Sb on Sn's site in SrSnO3 (space group Cmcm) (in the growth that favours it most) was studied in r²SCAN with HSE06 band edges (remark: further charges may be stable), where its formation energy with Fermi level in mid gap equals -0.66 eV.

A F atom occupying an O lattice site (F<sub>O</sub>) in Mg2 O4 Si1 (space group P-3m1) (Wyckoff 6i, x = 0.19, y = 0.81, z = 0.22, growth conditions giving the defect its lowest formation energy) was studied in r²SCAN with HSE06 band edges, where its formation energy with Fermi level in mid gap equals 0.68 eV.

Within r²SCAN with HSE06 band edges, interstitial B (B<sub>i</sub>) in As1 B2 P1 (space group P-4m2) (under the most favorable growth conditions for the defect) (remark: further charges may be stable) is found to have a formation energy with Fermi level in mid gap of 5.18 eV.

Within r²SCAN with HSE06 band edges, interstitial O (O<sub>i</sub>) in rutile HfO<sub>2</sub> (under the most favorable growth conditions for the defect) is found to have a formation energy with Fermi level in mid gap of 1.21 eV.

Li on Mg's site in dolomite CaMg(CO3)2 (space group R-3) (in the growth that favours it most) was studied in r²SCAN with HSE06 band edges (remark: further charges may be stable), where its formation energy with Fermi level in mid gap equals -0.58 eV.

Mn on Sc's site in B-type Sc2O3 (space group C2/m) (site 4i at 0.47 0 0.18, in the growth that favours it most) was studied in r²SCAN with HSE06 band edges (remark: further charges may be stable), where its formation energy with Fermi level in mid gap equals 0.49 eV.

Within r²SCAN with HSE06 band edges, W on Nb's site in Ba3MgNb2O9 (space group P-3m1) (in the growth that favours it most) (remark: further charges may be stable) is found to have a formation energy with Fermi level in mid gap of -1.21 eV.

A Mn atom occupying a Ge lattice site (Mn<sub>Ge</sub>) in Ge1 Sc2 Se4 (space group Fd-3m) (under the most favorable growth conditions for the defect) was studied in r²SCAN+rVV10 with HSE06 band edges (remark: Its formation energy is below zero at every Fermi level, so either the crystal takes up this defect in bulk, or a competing phase that would limit it isn't listed), where its formation energy with Fermi level in mid gap equals -0.56 eV.